a free-standing (010) film of 6 cation layers cut from polar orthorhombic (Pca21) HfO2, polar axis c, with 2 × (O replaced by NH) on each face per 26 Å² cell by one-shot HSE06 on r²SCAN+rVV10 orbitals and geometries (remark: not checked against measurements; the bare film is only metastable) => energy change from the bare film (per O replaced by NH, taking up NH3 and giving off H2O, negative if favorable) 0.807 eV
unsupported 6-cation-layer (001) slab cleaved from ferroelectric o-ZrO2 (Pca21), polar axis [001], (1×2) surface cell of 53 Å² with 3 × (F⁻ adsorbed on the P+ surface, F substituted for O on the P− surface) by LDA on r²SCAN+rVV10 geometries (remark: not checked against measurements; includes the effect of the field from its faces' net charge; it may have no barrier to the lower form; rough, as the bare film leaves this phase; only metastable) => energy change from the bare film (per pair of charges put on the faces, taking up HF and giving off H2O, negative if favorable) -2.541 eV
unsupported 8-cation-layer (011) slab cleaved from ferroelectric o-Hf0.5Zr0.5O2 (Pca21), polar axis along [001], Hf and Zr ordered in alternate layers, 1×2 supercell, OH⁻ and H⁺ adsorbed on the positive and negative faces respectively, 1 of each per 75 Å² by r²SCAN+rVV10 (remark: not checked against measurements; includes the effect of the field from its faces' net charge; the bare film is only metastable) => energy change from the bare film (per pair of charges put on the faces, taking up H2O, negative if favorable) -3.319 eV